Simulation summary

| compound | case | functional | remark | result |
|---|---|---|---|---|
| AlN(0001) with 3/4 ML of F (1 ML = one per top-layer Al atom) | surface Al atom (bonded to F and 3 N; 1.7 Å below the adsorbate-free surface's top heavy atom) beside intact adsorbed EtSH, at a coverage of 1.00/nm² | PBEsol ΔSCF on r²SCAN+rVV10 geometries | its lab check passed, but had no case like this; the slab has an unscreened polarization field; the slab's own field lowers the top's lines by roughly 0.55 eV against the substrate's; a bond of the surface opens | Al 2p3/2 BE shift from the substrate signal -0.40 eV |
| hydroxyl-covered (0001) face of alpha-Al2O3 bearing 15.3 bridged OH groups per square nanometre | Al atom (in C4H10AlO4; bonded to 2 O, and to 3 O of the surface) of the adsorbed product of the step O-AlMe(OiPr)* + O3 → O-Al(OiPr)(OOOMe)* (earlier: AlMe2(OiPr) monomer binds at O-H and loses Me as CH4), at a coverage of 0.73/nm² | r²SCAN ΔSCF on r²SCAN+rVV10 geometries | not checked against measurements; the product may have lower forms | Al 2p3/2 core-level shift relative to Al bonded to O and 2 C in gas-phase AlMe2(OiPr) -1.58 eV; initial-state part of the Al 2p3/2 shift (relative to Al bonded to O and 2 C in gaseous AlMe2(OiPr)) -0.65 eV; final-state shift ΔE_f of the Al 2p3/2 level relative to Al bonded to O and 2 C in gaseous Me2Al(O-i-Pr) -0.93 eV |